Relaxed structures from a DFT study of C on As's site at the Al core of the 90° Shockley partial in AlAs (F-43m)

They can include metastable forms and reference structures, such as a clean host or a free molecule. Learned potentials proposed many of the starting structures, and made any amorphous part.

The defect in the dipole's cell (Al288As287C, net moment 1 μB), relaxed in r2SCAN:
576
Lattice="19.6482 -19.728 0.0167 22.0094 19.728 -0.0284 0 0 16.0645" pbc="T T T"
As 10.99 -10.263 0.018
As 17.982 -10.266 0.01
Al 27.221 -9.457 0.002
Al 20.308 -9.447 0.01
As 20.345 -6.985 0.017
As 27.235 -7.003 0.015
Al 22.669 -6.159 0.016
Al 29.544 -6.209 0.033
Al 8.626 -6.11 0.014
Al 15.718 -6.14 0.006
As 15.845 -3.681 0.006
As 22.799 -3.697 0.019
As 29.605 -3.745 0.029
As 8.552 -3.634 0.008
Al 3.824 -2.869 0.003
Al 18.211 -2.865 0.016
Al 25.128 -2.867 0.016
As 3.506 -0.412 0.017
As 18.553 -0.422 0.005
Al 20.884 0.42 0.003
Al 7.982 0.5 0.032
As 35.481 2.833 -0.005
As 21.179 2.873 0.009
Al 23.516 3.708 0.011
Al 16.616 3.755 -0.01
As 30.651 6.12 0.027
As 16.74 6.193 0.016
As 23.632 6.17 0.008
Al 19.038 6.997 0.008
Al 25.965 6.985 0.012
Al 32.989 6.972 -0.003
As 12.156 9.434 0.002
As 19.063 9.45 0.007
As 26.004 9.455 0.001
Al 14.463 10.207 0.024
Al 21.363 10.281 -0.002
Al 28.331 10.282 0.008
As 21.326 12.743 -0.013
As 28.313 12.758 -0.01
Al 16.723 13.481 -0.012
Al 23.633 13.567 -0.016
Al 30.636 3.634 0.082
As 14.44 12.648 0.054
Al 31.929 -3.029 0.196
Al 13.975 0.637 0.303
As 32.494 -0.618 0.651
Al 11.672 0.648 1.468
As 34.774 -0.621 1.726
As 10.962 2.976 1.844
As 12.259 -3.558 1.871
Al 39.338 0.436 1.945
Al 6.557 3.771 1.927
Al 8.749 6.978 1.933
As 22.019 19.31 1.946
As 16.99 -16.838 2
Al 19.305 -16.011 2.003
As 19.185 -13.554 2.009
As 26.088 -13.52 1.981
Al 14.48 -12.754 2.015
Al 21.498 -12.733 2.007
As 14.477 -10.268 2.014
As 21.461 -10.274 2.014
As 28.352 -10.302 1.994
Al 30.654 -9.511 2.021
Al 9.828 -9.401 2.03
Al 16.816 -9.441 2.02
Al 23.771 -9.446 2.014
As 30.639 -7.079 2.032
As 16.856 -6.97 2.029
As 23.8 -6.99 2.021
As 9.844 -6.901 2.019
Al 19.198 -6.156 2.026
Al 26.111 -6.174 2.022
Al 12.191 -6.051 1.958
As 5.044 -3.667 2.017
As 19.33 -3.693 2.035
As 26.216 -3.713 2.024
Al 35.156 -3.051 1.993
Al 21.677 -2.86 2.025
Al 28.531 -2.909 2.045
Al 7.367 -2.784 2.045
Al 14.706 -2.811 2.002
As 28.869 -0.452 1.991
As 22.015 -0.41 2.009
Al 4.672 0.437 2.025
Al 24.383 0.417 1.975
As 4.285 2.881 1.969
As 17.727 2.877 2
As 24.688 2.872 2.007
Al 34.195 3.589 2.006
Al 20.041 3.704 2.014
Al 27.063 3.666 2.023
Al 13.235 3.798 1.971
As 27.14 6.143 2.013
As 34.155 6.089 1.995
As 13.297 6.236 2.009
As 20.171 6.163 2.016
Al 15.602 6.991 2.024
Al 22.483 6.995 2.015
Al 29.486 6.954 2.045
As 15.615 9.433 2.035
As 29.516 9.447 2.015
As 22.521 9.46 2.007
Al 17.908 10.255 2.016
Al 24.838 10.287 2.006
As 17.871 12.709 2.01
As 24.814 12.756 1.995
Al 20.158 13.55 1.996
Al 27.135 13.592 1.999
As 20.045 16.01 1.975
Al 22.33 16.852 1.97
Al 32.943 -6.332 2.1
As 15.27 -0.419 2.093
As 7.055 -0.33 2.13
Al 17.54 0.418 2.052
As 31.771 2.797 2.122
As 32.917 -3.911 2.207
Al 31.155 0.405 2.403
As 11.803 -0.387 3.733
Al 11.195 -2.757 3.944
As 38.129 -0.418 3.893
Al 35.734 0.408 3.866
Al 9.886 3.802 3.915
As 20.471 -16.845 4.004
Al 22.775 -16.017 3.999
As 15.682 -13.56 4.019
As 22.649 -13.564 4.013
Al 18.011 -12.736 4.018
Al 24.947 -12.734 4.007
As 10.992 -10.275 4.03
As 17.984 -10.272 4.024
As 24.901 -10.286 4.019
Al 20.31 -9.452 4.024
Al 27.209 -9.493 4.007
Al 13.314 -9.395 4.015
As 27.201 -7.051 4.026
As 20.347 -6.991 4.03
As 13.334 -6.9 4.001
Al 29.506 -6.284 4.038
Al 22.669 -6.161 4.03
Al 15.697 -6.118 4.037
Al 8.681 -6.013 4.028
As 29.52 -3.865 4.046
As 36.286 -3.769 4.033
As 22.794 -3.702 4.031
As 8.713 -3.492 4.027
Al 3.795 -2.871 4.009
Al 25.12 -2.874 4.037
Al 18.183 -2.849 4.04
As 3.454 -0.417 3.973
As 25.427 -0.422 4.012
Al 1.131 0.428 3.97
Al 20.903 0.42 4.046
Al 27.774 0.373 4.035
As 14.317 2.87 3.974
As 21.187 2.875 4.019
As 35.454 2.856 3.994
As 7.589 3.019 3.978
Al 16.615 3.69 4.018
Al 23.526 3.702 4.017
Al 37.796 3.702 3.976
As 16.721 6.148 4.029
As 9.871 6.239 3.963
As 23.643 6.169 4.017
Al 12.168 7.024 4.011
Al 19.024 6.972 4.023
Al 25.975 6.993 4.017
Al 32.988 6.957 4.012
As 19.055 9.43 4.02
As 12.155 9.459 4.024
As 26.021 9.469 4.01
Al 14.469 10.213 4.05
Al 21.355 10.267 4.015
Al 28.352 10.311 4.016
As 21.317 12.729 4.004
As 28.361 12.803 4.001
Al 16.721 13.503 4.024
Al 23.621 13.557 3.998
As 23.503 16.017 3.981
Al 18.88 16.855 3.971
As 15.796 -3.65 4.054
As 18.559 -0.406 4.104
Al 14.099 0.403 4.071
As 28.211 2.83 4.05
Al 30.618 3.607 4.137
As 30.649 6.1 4.073
As 14.45 12.645 4.085
Al 31.772 -3.025 4.195
Al 8.071 0.624 4.242
As 31.45 -0.641 4.569
Al 10.371 0.628 5.411
As 34.881 -0.472 5.942
Al 39.297 0.423 5.917
As 10.977 2.96 5.94
As 22.003 19.317 5.941
As 16.974 -16.846 6.013
Al 19.299 -16.021 6.016
As 19.179 -13.562 6.027
As 26.078 -13.519 6.033
Al 14.508 -12.716 6.028
Al 21.495 -12.743 6.026
As 21.457 -10.284 6.033
As 28.349 -10.273 6.025
As 14.486 -10.239 6.025
Al 23.768 -9.459 6.031
Al 30.656 -9.488 6.047
Al 9.825 -9.41 6.036
Al 16.825 -9.435 6.031
As 16.862 -6.971 6.034
As 23.788 -7.005 6.039
As 9.839 -6.914 6.031
Al 19.201 -6.157 6.037
Al 26.102 -6.206 6.041
Al 12.183 -6.055 6.032
As 26.186 -3.755 6.047
As 5.006 -3.707 6.008
As 19.328 -3.699 6.041
As 12.239 -3.566 6.042
Al 21.671 -2.867 6.038
Al 28.48 -2.918 6.034
Al 35.133 -2.938 6.029
Al 7.315 -2.814 6.008
As 28.927 -0.532 5.965
As 6.74 -0.415 6.035
Al 4.474 0.423 6.02
Al 24.332 0.425 6.028
As 4.236 2.881 6.008
As 17.73 2.866 6.035
As 24.661 2.879 6.035
Al 13.268 3.737 5.99
Al 20.049 3.69 6.03
Al 27.026 3.693 6.034
Al 34.263 3.683 6.039
Al 6.504 3.769 6.005
As 13.294 6.186 6.01
As 20.167 6.153 6.031
As 27.125 6.162 6.032
As 34.196 6.155 6.018
Al 8.73 7.015 5.982
Al 15.597 6.975 6.038
Al 22.481 6.982 6.025
As 22.516 9.447 6.021
As 29.508 9.455 6.029
Al 17.909 10.239 6.028
Al 24.833 10.269 6.017
As 17.876 12.689 6.022
As 24.799 12.734 6.005
Al 20.156 13.552 6.008
Al 27.117 13.562 6
As 20.038 16.016 5.985
Al 22.323 16.857 5.983
As 30.645 -7.053 6.056
Al 32.946 -6.284 6.104
Al 14.655 -2.789 6.08
As 22.002 -0.418 6.052
Al 17.36 0.422 6.1
Al 29.471 6.97 6.057
As 15.611 9.42 6.055
As 32.915 -3.85 6.17
As 14.971 -0.344 6.224
As 31.937 2.808 6.154
Al 32.62 0.416 6.383
As 10.224 -0.375 7.718
Al 27.81 0.394 7.929
Al 35.993 0.404 7.901
As 20.46 -16.848 8.033
Al 22.763 -16.017 8.037
As 15.685 -13.55 8.036
As 22.65 -13.561 8.039
Al 18.013 -12.731 8.037
Al 24.945 -12.712 8.039
As 10.986 -10.27 8.049
As 17.981 -10.267 8.041
As 24.912 -10.264 8.044
Al 20.307 -9.451 8.04
Al 27.228 -9.477 8.049
Al 13.315 -9.41 8.04
As 20.34 -6.99 8.047
As 13.349 -6.924 8.034
Al 22.661 -6.164 8.045
Al 8.609 -6.133 8.037
Al 15.709 -6.14 8.047
As 36.286 -3.796 8.016
As 8.522 -3.67 8.025
As 22.779 -3.704 8.05
Al 3.802 -2.88 8.019
Al 25.101 -2.868 8.037
Al 10.836 -2.76 7.954
As 3.408 -0.43 8.039
As 25.443 -0.418 8.028
As 38.295 -0.431 7.975
Al 1.081 0.42 8.014
Al 7.932 0.433 7.965
Al 20.86 0.419 8.046
As 28.205 2.844 8.031
As 35.483 2.837 8.032
As 7.651 2.89 7.987
As 14.388 3.015 8.031
Al 23.506 3.702 8.044
Al 37.804 3.714 8.007
Al 9.901 3.793 7.982
Al 16.674 3.755 8.048
As 9.865 6.224 7.991
As 16.748 6.196 8.049
As 23.626 6.164 8.04
Al 12.173 6.996 8.02
Al 19.046 6.997 8.041
Al 25.958 6.979 8.041
Al 32.98 6.962 8.027
As 12.159 9.432 8.026
As 19.065 9.449 8.04
As 25.996 9.447 8.032
Al 21.364 10.275 8.029
Al 28.324 10.268 8.037
As 21.32 12.736 8.018
As 28.298 12.738 8.017
Al 16.723 13.485 8.026
Al 23.625 13.557 8.012
As 23.505 16.018 7.994
Al 18.889 16.83 8.002
As 27.237 -7.021 8.051
Al 29.54 -6.21 8.061
As 29.596 -3.752 8.055
As 15.83 -3.681 8.054
Al 18.197 -2.867 8.056
As 18.526 -0.421 8.074
As 21.165 2.871 8.053
Al 30.609 3.6 8.112
As 30.645 6.096 8.06
Al 14.461 10.224 8.062
As 14.433 12.668 8.099
Al 31.909 -3.017 8.233
Al 13.945 0.623 8.316
As 32.458 -0.605 8.714
Al 11.616 0.71 9.426
As 34.761 -0.614 9.762
As 16.99 -16.839 10.034
Al 19.302 -16.01 10.038
As 19.183 -13.554 10.043
As 26.093 -13.545 10.039
Al 14.475 -12.759 10.046
Al 21.495 -12.733 10.043
As 14.473 -10.272 10.046
As 21.458 -10.277 10.046
Al 23.767 -9.451 10.049
As 9.841 -6.905 10.045
Al 26.105 -6.186 10.048
Al 12.175 -6.012 10.014
As 5.009 -3.698 10.041
As 26.193 -3.726 10.045
As 12.218 -3.493 9.954
Al 35.146 -3.043 10.034
Al 14.683 -2.812 10.048
As 28.799 -0.466 9.982
As 6.923 -0.418 10.025
Al 4.551 0.427 10.02
Al 24.301 0.427 10.02
Al 39.344 0.436 9.996
As 4.285 2.88 10.032
As 24.669 2.876 10.049
As 10.955 3.002 10.036
Al 34.191 3.582 10.039
Al 6.57 3.743 10
Al 27.043 3.68 10.047
Al 13.234 3.819 10.015
As 34.146 6.083 10.027
As 27.131 6.151 10.05
Al 8.757 6.955 10.038
Al 22.475 6.987 10.049
As 29.514 9.443 10.046
As 22.513 9.451 10.041
Al 17.909 10.251 10.049
Al 24.83 10.275 10.038
As 17.871 12.704 10.043
As 24.799 12.74 10.025
Al 20.159 13.544 10.029
Al 27.119 13.564 10.025
As 20.046 16.003 10.01
Al 22.328 16.846 10.004
As 22.013 19.304 10.006
As 28.356 -10.322 10.057
Al 30.658 -9.525 10.051
Al 9.827 -9.405 10.059
Al 16.813 -9.447 10.051
As 30.643 -7.093 10.053
As 16.852 -6.977 10.062
As 23.793 -6.996 10.051
Al 32.934 -6.306 10.148
Al 19.194 -6.163 10.058
As 19.319 -3.702 10.069
Al 7.336 -2.872 10.062
Al 21.66 -2.867 10.056
Al 28.501 -2.927 10.051
As 21.959 -0.414 10.062
Al 17.476 0.415 10.116
As 17.708 2.871 10.082
Al 20.03 3.695 10.068
As 20.163 6.154 10.053
As 13.294 6.25 10.053
Al 29.481 6.95 10.072
Al 15.602 6.993 10.055
As 15.615 9.434 10.065
As 15.172 -0.41 10.168
As 31.756 2.773 10.168
As 32.889 -3.87 10.271
Al 31.048 0.397 10.456
As 38.131 -0.422 11.935
As 11.455 -0.198 11.859
Al 35.746 0.415 11.883
As 20.463 -16.85 12.043
Al 22.76 -16.016 12.044
As 15.68 -13.561 12.048
Al 18.009 -12.737 12.049
Al 13.312 -9.396 12.045
As 13.333 -6.898 12.031
As 29.485 -3.921 12.045
As 8.691 -3.521 12.049
Al 3.794 -2.888 12.044
Al 11.125 -2.676 12.025
As 3.464 -0.429 12.034
As 25.382 -0.424 12.038
Al 1.135 0.425 12.024
Al 27.692 0.406 11.955
As 35.458 2.86 12.024
Al 37.799 3.704 12.007
Al 32.986 6.958 12.043
As 26.016 9.47 12.045
Al 21.35 10.26 12.049
Al 28.348 10.305 12.046
As 21.316 12.722 12.037
As 28.352 12.796 12.031
Al 23.62 13.549 12.032
As 23.502 16.011 12.015
Al 18.883 16.85 12.005
As 22.643 -13.565 12.05
Al 24.943 -12.744 12.052
As 10.989 -10.273 12.062
As 17.983 -10.275 12.054
As 24.895 -10.296 12.053
Al 20.307 -9.455 12.055
Al 27.201 -9.501 12.05
As 27.189 -7.063 12.057
As 20.345 -6.995 12.059
Al 29.503 -6.338 12.06
Al 22.665 -6.165 12.057
Al 15.699 -6.122 12.07
Al 8.676 -6.041 12.055
As 36.288 -3.774 12.061
As 15.796 -3.656 12.086
As 22.785 -3.707 12.059
Al 18.181 -2.858 12.076
Al 25.106 -2.881 12.052
As 18.53 -0.414 12.145
Al 20.873 0.42 12.096
Al 13.944 0.458 12.1
Al 7.584 0.654 12.051
As 28.201 2.837 12.075
As 14.209 2.909 12.072
As 21.182 2.872 12.066
As 7.745 3.026 12.056
Al 16.547 3.686 12.084
Al 23.518 3.708 12.056
As 9.893 6.13 12.052
As 16.703 6.139 12.064
As 30.644 6.106 12.105
As 23.637 6.173 12.055
Al 12.157 7.019 12.071
Al 19.011 6.962 12.059
Al 25.969 6.995 12.053
As 19.049 9.42 12.053
As 12.149 9.452 12.059
Al 14.465 10.202 12.081
As 14.45 12.637 12.113
Al 16.722 13.496 12.057
Al 30.615 3.618 12.167
Al 31.7 -3.048 12.275
Al 10.147 3.674 12.316
As 31.18 -0.628 12.792
As 28.885 -0.616 13.834
As 34.83 -0.479 13.923
Al 10.982 1.105 13.905
As 16.971 -16.847 14.044
As 14.491 -10.244 14.05
As 5.016 -3.699 14.048
As 12.245 -3.556 14.048
Al 28.473 -3.037 14.048
Al 7.341 -2.863 14.036
Al 35.129 -2.945 14.049
Al 4.549 0.429 14.044
Al 39.306 0.424 13.954
As 4.254 2.878 14.034
C 11.013 3.04 14.008
Al 12.914 3.674 14.04
As 34.198 6.162 14.049
Al 8.757 7.006 14.031
As 24.805 12.74 14.041
Al 20.156 13.546 14.041
Al 27.125 13.564 14.038
As 20.044 16.012 14.016
Al 22.33 16.854 14.02
As 22.016 19.314 13.991
Al 19.292 -16.021 14.051
As 19.173 -13.562 14.059
As 26.097 -13.536 14.058
Al 14.513 -12.718 14.058
Al 21.487 -12.742 14.06
As 21.45 -10.284 14.065
As 28.348 -10.28 14.06
Al 23.76 -9.459 14.059
Al 30.654 -9.495 14.086
Al 9.827 -9.407 14.071
Al 16.828 -9.438 14.062
As 30.642 -7.06 14.092
As 16.87 -6.975 14.063
As 23.78 -7.006 14.068
As 9.839 -6.908 14.066
Al 32.947 -6.303 14.131
Al 19.208 -6.161 14.068
Al 26.093 -6.216 14.068
Al 12.184 -6.056 14.055
As 26.161 -3.763 14.069
As 19.339 -3.704 14.071
Al 21.681 -2.868 14.072
Al 14.66 -2.783 14.106
As 6.906 -0.414 14.083
As 22.02 -0.42 14.081
Al 17.323 0.425 14.124
Al 24.345 0.434 14.065
As 17.71 2.864 14.068
As 24.666 2.885 14.068
Al 6.525 3.744 14.065
Al 20.034 3.691 14.066
Al 27.026 3.698 14.063
Al 34.276 3.694 14.069
As 13.257 6.134 14.053
As 20.162 6.153 14.065
As 27.127 6.166 14.065
Al 15.562 6.935 14.073
Al 22.477 6.985 14.061
Al 29.471 6.98 14.089
As 15.598 9.388 14.083
As 22.516 9.45 14.056
As 29.509 9.463 14.062
Al 17.896 10.222 14.06
Al 24.834 10.274 14.053
As 17.875 12.677 14.052
As 32.914 -3.865 14.197
As 14.91 -0.33 14.223
As 31.945 2.832 14.183
Al 32.606 0.445 14.456
Al 10.104 3.684 15.688
As 10.267 -0.332 15.77
Al 35.962 0.393 15.903
As 13.364 -6.94 16.044
As 36.288 -3.798 16.035
Al 10.882 -2.759 15.963
As 25.555 -0.419 16.011
As 38.273 -0.432 15.99
Al 1.141 0.423 16.04
Al 27.946 0.411 15.994
As 7.759 2.94 16
As 28.24 2.858 16.047
As 14.313 3.032 15.996
Al 37.803 3.711 16.038
As 9.89 6.14 15.996
Al 12.159 6.999 16.045
As 23.522 16.03 16.03
Al 18.89 16.83 16.027
As 20.46 -16.851 16.056
Al 22.759 -16.02 16.063
As 15.684 -13.552 16.069
As 22.65 -13.561 16.063
Al 18.011 -12.73 16.071
Al 24.943 -12.707 16.052
As 24.909 -10.258 16.065
Al 13.324 -9.419 16.064
